First-principles data

## amorphous SiO2 with 4.1×10¹⁴ OH/cm², reaction [C2H2N3]* + MoO2Cl2 → Cl* + [C2H2N3]MoO2Cl at a full inhibitor layer of 1,2,4-triazole (bound by triazole + OH* → C2H2N3* + H2O; 3.4 per nm²), supercell area of 1.45 nm²
HSE06-D3(BJ)//r2SCAN+rVV10 results
remark: not checked against measurements; one patch of a glass that a learned potential made; the slab has a lower form
reaction energy (from the separated reactants to the adsorbed products): -0.38 eV
reaction energy (from the separated reactants to the separated products): 0.39 eV

## conversion of the ring species cyclo[C(CH2CH3)CH2CH2CH2CH2CH]* to cyclo[C(CH2CH3)CH2CH2CH2CHCH]* with release of H* onto Mo(111)
r2SCAN+rVV10//rev-vdW-DF2 results
remark: not checked against measurements
reaction energy (each species adsorbed separately): -0.50 eV

## the reaction CH3C(CH3)CHC(CH3)CH3* → Hdmpd* + H* on Ru(0001), Hdmpd: 2,4-dimethyl-1,3-pentadiene
RPBE//rev-vdW-DF2 results
remark: not checked against measurements
reaction energy (each species adsorbed separately): -0.36 eV

## CHC(O)CHCO(ads) → OCCHCO(ads) + CH(ads) on Co(0001)
rev-vdW-DF2 results
remark: not checked against measurements
reaction energy (each species adsorbed separately): -0.31 eV

## the reaction Ti(C2H4)Br3* → TiBr3* + C2H4* on Al-terminated γ-TiAl(110)
r2SCAN+rVV10//rev-vdW-DF2 results
remark: this method puts whole depositions too far uphill; the energy of spin polarization is rev-vdW-DF2's; the slab's lower magnetic state isn't used
reaction energy (each species adsorbed separately): 0.46 eV

## Cu* + AlH(CH3)2I* → CuH* + Al(CH3)2I* on Al-terminated θ-CuAl2(001)
r2SCAN+rVV10//rev-vdW-DF2 results
remark: this method puts whole depositions too far uphill; the surface itself rearranges
reaction energy (each species adsorbed separately): 0.01 eV

## a-Si3N4 slab terminated by NH2 (4.3 nm⁻²) and NH (4.3 nm⁻²), reaction N-H* + LaCp3 → N-La(C5H5)2* + CpH (LaCp3 = tris(cyclopentadienyl)lanthanum), supercell area of 1.16 nm²
r2SCAN+rVV10 results
remark: not checked against measurements; its edge-sharing tetrahedra may be unusually reactive; one patch of a glass that a learned potential made; the slab has a lower form
reaction energy (from the separated reactants to the adsorbed products): -0.79 eV
reaction energy (from the separated reactants to the separated products): -0.22 eV
desorption energy of the gaseous product: 0.58 eV

## clean m-HfO2(001), etch step *OH + *OH → *O + H2O(g) (H2O forming from OH and a neighbouring OH; once the site has reacted with 2 HBr), cell area 1.06 nm²
r2SCAN+rVV10 results
remark: not checked against measurements; the initial surface may have a lower form; the surface is metastable, as it has a lower form
reaction energy (to the separated products): 1.90 eV

## the reaction CH3CH* + O* → CH3C* + OH* on Rh(111)
RPBE//rev-vdW-DF2 results
remark: not checked against measurements
reaction energy (each species adsorbed separately): -0.45 eV

## reaction Cu(CH3N(CH3)CH2C(CH3)O)(dmap)* → Cu(dmap)* + CH3N(CH3)CH2C(CH3)O* on Cu(111), dmap: 1-dimethylamino-2-propoxide
RPBE//rev-vdW-DF2 results
remark: this method puts whole depositions too far uphill
reaction energy (each species adsorbed separately): 0.32 eV

## a-SiN:H with 20 at.% H (Si44N62H26 model), reaction Si-N + H2 → Si-H + H-N of one molecule with one Si-N bond, one typical bond, r = 1.71 Å, θ(Si–N–Si) = 111°/131° to it, nearest neighbors of attacked Si: 4 N, of leaving N: 3 Si
r2SCAN+rVV10 results
remark: this method missed its lab check on reaction energies; the glass is a bond-switching model; the attacked bond doesn't fully break
reaction energy (from the free gas and the empty glass, negative if favourable): 1.79 eV

## elementary step CH3CO* + * → CH2CO* + H* on Ir(211)
r2SCAN+rVV10//rev-vdW-DF2 results
remark: not checked against measurements
reaction energy (each species adsorbed separately): 0.00 eV

## decomposition of adsorbed CO2 to adsorbed CO and adsorbed O on silicon-terminated tetragonal MoSi2(112) with 12.1 preadsorbed oxygen atoms per square nanometer, A = 1.24 nm²
r2SCAN+rVV10//rev-vdW-DF2 results
remark: not checked against measurements; the surface itself rearranges; the layer rearranges into a higher form than its reference, and a lower one may exist; the layer has a lower arrangement that the search missed; may include a further rebuilding of the surface
reaction energy (each species adsorbed separately): -0.99 eV

## clean GaAs(110) surface, reaction Ga(CH3)3(g) → Ga(CH3)2* + CH3* (dissociative adsorption; Ga(CH3)2 goes to the As atom and CH3 to the Ga atom) at two bonded surface atoms (bare Ga and bare As), surface supercell of 1.35 nm²
r2SCAN+rVV10 results
remark: not checked against measurements
reaction energy (from the separated reactants to the product): -1.41 eV

## amorphous SiC:H with a hydrogen content of 42 at.% (simulation cell Si40C44H60), reaction Si-CH3 + H2O → Si-OH + CH4 of one molecule with one Si-CH3 bond, single typical site, bond length 1.88 Å, first shell of target Si: 4 C, of leaving C: 3 H and 1 Si, angles to the bond at C: 106°, 108°, 120°
r2SCAN on r2SCAN+rVV10 geometries results
remark: the same calculation in r2SCAN+rVV10 missed its lab check on reaction energies; the glass is a bond-switching model
reaction energy (from the free gas and the empty glass, with the by-product removed to the gas, negative if favourable): -1.35 eV

## CCCCC* dissociation into CCCC* and C* on the Si-terminated NiSi2(111) surface
rev-vdW-DF2 results
remark: not checked against measurements; the surface itself rearranges
reaction energy (each species adsorbed separately): 1.12 eV